First-principles data

| compound | case | theory | remark | result |
|---|---|---|---|---|
| hydrogenated amorphous silicon carbide (SiC:H) with 42% H (modelled as Si40C44H60) | one Ar atom, at one cell's lowest site, centred 2.46 Å from the nearest atom of the undisturbed glass, closest contact Ar to H 2.56 Å, at rest | r²SCAN+rVV10 | the glass is a bond-switching model | harmonic wavenumber of the guest with the glass held still (highest mode) 130 cm-1; harmonic wavenumber of the guest with the glass held still (2nd highest mode) 60 cm-1; harmonic wavenumber of the guest with the glass held still (3rd highest mode) 20 cm-1 |
| glassy Al2SiO5 | one H2 molecule, static geometry at the minimum-energy site of one simulation cell, centre 2.37 Å from the closest atom of the guest-free glass, closest contact H···O = 2.27 Å | r²SCAN+rVV10 | a learned potential made the glass | harmonic wavenumber of the guest with the glass held still (highest mode) 4210 cm-1; harmonic wavenumber of the guest with the glass held still (2nd highest mode) 670 cm-1; harmonic wavenumber of the guest with the glass held still (3rd highest mode) 480 cm-1; harmonic wavenumber of the guest with the glass held still (4th highest mode) 380 cm-1; harmonic wavenumber of the guest with the glass held still (5th highest mode) 300 cm-1; harmonic wavenumber of the guest with the glass held still (6th highest mode) 200 cm-1 |
| amorphous SiO2 with one OH group to six Si (modelled as Si36O75H6) | one CO2 molecule, at one cell's lowest site, centred 2.92 Å from the nearest atom of the undisturbed glass, closest contact O to H 2.23 Å, at rest | r²SCAN+rVV10 | the glass is a bond-switching model | harmonic wavenumber of the guest with the glass held still (7th highest mode) 70 cm-1; harmonic wavenumber of the guest with the glass held still (8th highest mode) 60 cm-1; harmonic wavenumber of the guest with the glass held still (9th highest mode) 50 cm-1 |
| amorphous SiCN:H dielectric whose H atomic fraction is 21% (represented by Si46N32C26H28) | one CH4 molecule, energetically preferred site in one glass model, centered 2.3 Å from the nearest atom of the unperturbed network, closest approach H–H at 1.98 Å, guest at rest | r²SCAN+rVV10 | the glass is a bond-switching model; for the intact gas, which may also react with the glass | harmonic wavenumber of the guest with the glass held still (13th highest mode) 180 cm-1; harmonic wavenumber of the guest with the glass held still (14th highest mode) 140 cm-1; harmonic wavenumber of the guest with the glass held still (15th highest mode) 120 cm-1 |
| amorphous HfAl2O5 | one H2O molecule, at one cell's lowest site, centred 1.98 Å from the nearest atom of the undisturbed glass, closest contact H to O 1.50 Å, at rest | r²SCAN+rVV10 | a learned potential made the glass; for the intact gas, which may also react with the glass | harmonic wavenumber of the guest with the glass held still (highest mode) 3040 cm-1; harmonic wavenumber of the guest with the glass held still (2nd highest mode) 2780 cm-1; harmonic wavenumber of the guest with the glass held still (3rd highest mode) 1610 cm-1; harmonic wavenumber of the guest with the glass held still (4th highest mode) 1040 cm-1; harmonic wavenumber of the guest with the glass held still (5th highest mode) 880 cm-1; harmonic wavenumber of the guest with the glass held still (6th highest mode) 850 cm-1 |
| glassy Si4O5N2 | one H2O molecule, transition state at the bottleneck of one cell, in a ring of 8 Si, 3 N and 5 O atoms, centered 2.07 Å from the nearest atom of the unperturbed glass, shortest contact H–O 1.73 Å | r²SCAN+rVV10 | a learned potential made the glass; for the intact gas, which may also react with the glass; a lower path may be missing | harmonic wavenumber of the guest with the glass held still (highest mode) 3670 cm-1; harmonic wavenumber of the guest with the glass held still (2nd highest mode) 3590 cm-1; harmonic wavenumber of the guest with the glass held still (3rd highest mode) 1670 cm-1; harmonic wavenumber of the guest with the glass held still (4th highest mode) 730 cm-1; harmonic wavenumber of the guest with the glass held still (5th highest mode) 660 cm-1; harmonic wavenumber of the guest with the glass held still (6th highest mode) 430 cm-1 |
| BPSG with an atomic ratio B:P:Si = 3:2:14 (modeled as Si28B6P4O75) | one H2 molecule, static geometry at the minimum-energy site of one simulation cell, centre 3.06 Å from the closest atom of the guest-free glass, closest contact H···O = 2.73 Å | r²SCAN+rVV10 | the glass is a bond-switching model | harmonic wavenumber of the guest with the glass held still (highest mode) 4340 cm-1; harmonic wavenumber of the guest with the glass held still (2nd highest mode) 330 cm-1; harmonic wavenumber of the guest with the glass held still (3rd highest mode) 230 cm-1; harmonic wavenumber of the guest with the glass held still (4th highest mode) 210 cm-1; harmonic wavenumber of the guest with the glass held still (5th highest mode) 190 cm-1 |
| bond-switching model of amorphous SiO2 at normal density | one Ne atom, single-cell bottleneck in a ring containing 7 silicon and 7 oxygen atoms, center-to-nearest-atom distance 2.41 Å in the pristine glass, closest approach 2.49 Å between Ne and O, evaluated at the transition state | r²SCAN+rVV10 | the glass is a bond-switching model | harmonic wavenumber of the guest with the glass held still (highest mode) 210 cm-1; harmonic wavenumber of the guest with the glass held still (2nd highest mode) 170 cm-1 |
| phosphosilicate glass (P/Si molar ratio 0.125, simulated as Si32P4O74) | one Cl2 molecule, static geometry at the minimum-energy site of one simulation cell, centre 3.14 Å from the closest atom of the guest-free glass, closest contact Cl···O = 2.94 Å | r²SCAN+rVV10 | the glass is a bond-switching model | harmonic wavenumber of the guest with the glass held still (highest mode) 540 cm-1; harmonic wavenumber of the guest with the glass held still (2nd highest mode) 110 cm-1; harmonic wavenumber of the guest with the glass held still (3rd highest mode) 100 cm-1; harmonic wavenumber of the guest with the glass held still (4th highest mode) 70 cm-1; harmonic wavenumber of the guest with the glass held still (5th highest mode) 70 cm-1; harmonic wavenumber of the guest with the glass held still (6th highest mode) 50 cm-1 |
| hydrogenated amorphous silicon, with 10% H (modelled as H12Si108) | one CH4 molecule, at one cell's lowest site, centred 2.86 Å from the nearest atom of the undisturbed glass, closest contact H to Si 2.41 Å, at rest | r²SCAN+rVV10 | a learned potential made the glass | harmonic wavenumber of the guest with the glass held still (7th highest mode) 1300 cm-1; harmonic wavenumber of the guest with the glass held still (8th highest mode) 1280 cm-1; harmonic wavenumber of the guest with the glass held still (9th highest mode) 1280 cm-1; harmonic wavenumber of the guest with the glass held still (10th highest mode) 410 cm-1; harmonic wavenumber of the guest with the glass held still (11th highest mode) 340 cm-1; harmonic wavenumber of the guest with the glass held still (12th highest mode) 290 cm-1 |
| a-C:H network whose H atomic fraction is 36% (represented by C96H54) | one Ne atom, static geometry at the minimum-energy site of one simulation cell, centre 2.42 Å from the closest atom of the guest-free glass, closest contact Ne···H = 2.48 Å | r²SCAN+rVV10 | the glass is a bond-switching model | harmonic wavenumber of the guest with the glass held still (highest mode) 110 cm-1; harmonic wavenumber of the guest with the glass held still (2nd highest mode) 80 cm-1; harmonic wavenumber of the guest with the glass held still (3rd highest mode) 30 cm-1 |
| porous organosilicate glass (SiCOH) with a CH3:Si ratio of 2:3 (Si27C18O45H54 model) | one N2 molecule, static geometry at the minimum-energy site of one simulation cell, centre 2.7 Å from the closest atom of the guest-free glass, closest contact N···H = 2.78 Å | r²SCAN+rVV10 | the glass is a bond-switching model | harmonic wavenumber of the guest with the glass held still (highest mode) 2490 cm-1; harmonic wavenumber of the guest with the glass held still (2nd highest mode) 100 cm-1; harmonic wavenumber of the guest with the glass held still (3rd highest mode) 80 cm-1; harmonic wavenumber of the guest with the glass held still (4th highest mode) 70 cm-1; harmonic wavenumber of the guest with the glass held still (5th highest mode) 50 cm-1 |
| Si32C16O48H32 model of organosilicate glass (SiCOH) in which one bridge in four is CH2 | one HCl molecule, static geometry at the minimum-energy site of one simulation cell, centre 2.78 Å from the closest atom of the guest-free glass, closest contact H···O = 1.92 Å | r²SCAN+rVV10 | the glass is a bond-switching model | harmonic wavenumber of the guest with the glass held still (highest mode) 2640 cm-1; harmonic wavenumber of the guest with the glass held still (2nd highest mode) 550 cm-1; harmonic wavenumber of the guest with the glass held still (3rd highest mode) 370 cm-1; harmonic wavenumber of the guest with the glass held still (4th highest mode) 100 cm-1; harmonic wavenumber of the guest with the glass held still (5th highest mode) 70 cm-1; harmonic wavenumber of the guest with the glass held still (6th highest mode) 40 cm-1 |
| low-k organosilicate glass (SiCOH) with a 1:1 CH3:Si ratio (Si22C22O33H66 supercell) | one Ar atom, static geometry at the minimum-energy site of one simulation cell, centre 2.66 Å from the closest atom of the guest-free glass, closest contact Ar···H = 2.77 Å | r²SCAN+rVV10 | the glass is a bond-switching model | harmonic wavenumber of the guest with the glass held still (highest mode) 80 cm-1; harmonic wavenumber of the guest with the glass held still (2nd highest mode) 60 cm-1; harmonic wavenumber of the guest with the glass held still (3rd highest mode) 50 cm-1 |
| amorphous SiCN:H dielectric whose H atomic fraction is 39% (represented by Si36N22C28H54) | one Ne atom, static geometry at the minimum-energy site of one simulation cell, centre 2.41 Å from the closest atom of the guest-free glass, closest contact Ne···H = 2.54 Å | r²SCAN+rVV10 | the glass is a bond-switching model | harmonic wavenumber of the guest with the glass held still (highest mode) 80 cm-1; harmonic wavenumber of the guest with the glass held still (2nd highest mode) 50 cm-1; harmonic wavenumber of the guest with the glass held still (3rd highest mode) 50 cm-1 |
| borosilicate glass with four B to 15 Si (modelled as Si30B8O72) | one Ar atom, at one cell's bottleneck, in a ring of 7 Si, 3 B and 10 O atoms, centred 2.34 Å from the nearest atom of the undisturbed glass, closest contact Ar to B 2.71 Å, at the transition state | r²SCAN+rVV10 | the glass is a bond-switching model | harmonic wavenumber of the guest with the glass held still (highest mode) 210 cm-1; harmonic wavenumber of the guest with the glass held still (2nd highest mode) 70 cm-1 |
| Si44O66 model of amorphous SiOₓ with x = 1.5 | one H2 molecule, static geometry at the minimum-energy site of one simulation cell, centre 3.05 Å from the closest atom of the guest-free glass, closest contact H···O = 2.89 Å | r²SCAN+rVV10 | the glass is a bond-switching model | harmonic wavenumber of the guest with the glass held still (highest mode) 4350 cm-1; harmonic wavenumber of the guest with the glass held still (2nd highest mode) 240 cm-1; harmonic wavenumber of the guest with the glass held still (3rd highest mode) 230 cm-1; harmonic wavenumber of the guest with the glass held still (4th highest mode) 190 cm-1; harmonic wavenumber of the guest with the glass held still (5th highest mode) 150 cm-1 |
| glassy AlN | one Kr atom, static geometry at the minimum-energy site of one simulation cell, centre 2.5 Å from the closest atom of the guest-free glass, closest contact Kr···Al = 2.61 Å | r²SCAN+rVV10 | a learned potential made the glass | harmonic wavenumber of the guest with the glass held still (highest mode) 200 cm-1; harmonic wavenumber of the guest with the glass held still (2nd highest mode) 160 cm-1; harmonic wavenumber of the guest with the glass held still (3rd highest mode) 130 cm-1 |
| glassy Si2N2O | one triplet O2 molecule, saddle-point configuration at one amorphous cell's bottleneck, nearest atom 1.92 Å from the bottleneck center in the gas-free matrix, minimum penetrant–matrix distance O–Si 1.99 Å | r²SCAN+rVV10 | a learned potential made the glass; the search can miss sites where the gas takes an electron or reacts; for the intact gas, which may also react with the glass; the gas reacts beyond the saddle; the gas is partly an ion, which semilocal DFT favours; some of the gas's spin passes to the glass | harmonic wavenumber of the guest with the glass held still (highest mode) 1160 cm-1; harmonic wavenumber of the guest with the glass held still (2nd highest mode) 490 cm-1; harmonic wavenumber of the guest with the glass held still (3rd highest mode) 370 cm-1; harmonic wavenumber of the guest with the glass held still (4th highest mode) 260 cm-1; harmonic wavenumber of the guest with the glass held still (5th highest mode) 190 cm-1 |
| amorphous Nb2O5 | one Ne atom, at one cell's bottleneck, in a ring of 5 Nb and 5 O atoms, centred 2.13 Å from the nearest atom of the undisturbed glass, closest contact Ne to O 2.33 Å, at the transition state | r²SCAN+rVV10 | a learned potential made the glass | harmonic wavenumber of the guest with the glass held still (highest mode) 320 cm-1; harmonic wavenumber of the guest with the glass held still (2nd highest mode) 260 cm-1 |
| fluorosilicate glass (SiOF) with 7% F (modelled as Si36F8O68) | one He atom, at one cell's bottleneck, in a ring of 11 Si and 11 O atoms, centred 2.21 Å from the nearest atom of the undisturbed glass, closest contact He to O 2.42 Å, at the transition state | r²SCAN+rVV10 | the glass is a bond-switching model | harmonic wavenumber of the guest with the glass held still (highest mode) 400 cm-1; harmonic wavenumber of the guest with the glass held still (2nd highest mode) 170 cm-1 |
| glassy Sc2O3 | one H2O molecule, static geometry at the minimum-energy site of one simulation cell, centre 2.03 Å from the closest atom of the guest-free glass, closest contact H···O = 1.34 Å | r²SCAN+rVV10 | a learned potential made the glass; bonds of the glass change; for the intact gas, which may also react with the glass | harmonic wavenumber of the guest with the glass held still (highest mode) 2460 cm-1; harmonic wavenumber of the guest with the glass held still (2nd highest mode) 1750 cm-1; harmonic wavenumber of the guest with the glass held still (3rd highest mode) 1590 cm-1; harmonic wavenumber of the guest with the glass held still (4th highest mode) 1200 cm-1; harmonic wavenumber of the guest with the glass held still (5th highest mode) 1060 cm-1; harmonic wavenumber of the guest with the glass held still (6th highest mode) 970 cm-1 |
| non-crystalline silicon oxycarbide containing 9 atom % C but no H (simulation cell Si42C10O64) | one H2 molecule, transition state at the bottleneck of one cell, in a ring of 10 Si, 1 C and 9 O atoms, centered 2.33 Å from the nearest atom of the unperturbed glass, shortest contact H–O 2.20 Å | r²SCAN+rVV10 | the glass is a bond-switching model | harmonic wavenumber of the guest with the glass held still (highest mode) 4390 cm-1; harmonic wavenumber of the guest with the glass held still (2nd highest mode) 670 cm-1; harmonic wavenumber of the guest with the glass held still (3rd highest mode) 590 cm-1; harmonic wavenumber of the guest with the glass held still (4th highest mode) 340 cm-1; harmonic wavenumber of the guest with the glass held still (5th highest mode) 310 cm-1 |
| amorphous SiOCN with 11% H (modelled as Si40O40N18C10H14) | one He atom, at one cell's lowest site, centred 3.01 Å from the nearest atom of the undisturbed glass, closest contact He to H 3.01 Å, at rest | r²SCAN+rVV10 | the glass is a bond-switching model | harmonic wavenumber of the guest with the glass held still (highest mode) 90 cm-1 |